First-principles data

Task: estimate the HSE12s result for a (010)-oriented slab of Ni$_{5}$Si (~11 Å thick, outermost Ni replaced by Cu).
Answer: work function 4.15 eV

Task: estimate the optB88-vdW result for the AlRuZr(100) surface (Cmcm) (8.2-Å-thick slab).
Answer: density of states within about 0.2 eV of the Fermi level 0.629 states/eV per atom

Q: What does LDA give for Sn substituting for In in Y6RuIn2 (P31m) (1 in 6)?
A: The density of states within about 0.4 eV of the Fermi level is 1.121 states/eV per atom.

Task: estimate the EAM (force field) result for the (001) surface of Zr2Pd2Au (Cmcm) (7.3 Å film).
Answer: surface energy 1.41 J/m²

Task: estimate the PBEsol result for a (110)-oriented slab of Pt$_{4}$Rh (parent-cubic {210} orientation, with a thickness of about 9 Å).
Answer: density of states within about 0.2 eV of the Fermi level 1.731 states/eV per atom

Q: What does optPBE-vdW give for Cu$_{2}$RuO$_{5}$ (C2/m)?
A: The density of states within about 0.4 eV of the Fermi level is 0.581 states/eV per atom.

Q: What does PBEsol give for Pb$_{2}$Li$_{2}$S$_{3}$ (C2/m)?
A: The volume is 22.2 Å³ per atom.

Q: What does HSE06 give for a neutral O vacancy in Rb$_{3}$OI (P6$_{3}$/mmc) (periodic cell with 30 atoms)?
A: The largest spin moment on one atom is 0.002 μB.